{"formula": "ordered Si0.5Ge0.5", "sg": "Pmna, #53", "case": "(100) slab, 7.9 Å film, hydrogen-capped", "xc": "GGA-PBE", "surface energy γ relative to the bulk crystal and gas-phase H2 [J m-2]": 0.224}
{"formula": "Si", "case": "(001) slab, 4.1 Å film, hydrogen-capped", "xc": "SCAN", "remark": "doubtful: it includes the strain energy of another functional's geometry", "surface energy γ relative to the bulk crystal and gas-phase H2 [J m-2]": 0.437}
{"formula": "lonsdaleite Ge", "case": "(10-10) slab, 10.4 Å film, hydrogen-capped", "xc": "PET-MAD-S 1.6 (machine-learned potential)", "surface energy γ relative to the bulk crystal and gas-phase H2 [J m-2]": 0.380}
{"formula": "4H diamond (C)", "case": "(0001) slab, 8.3 Å film, hydrogen-capped", "xc": "r²SCAN", "surface energy γ relative to the bulk crystal and gas-phase H2 [J m-2]": -1.009}
{"formula": "wurtzite SiC", "case": "(10-10) slab, 10.7 Å film, hydrogen-capped", "xc": "GGA-PBE", "surface energy γ relative to the bulk crystal and gas-phase H2 [J m-2]": -0.046}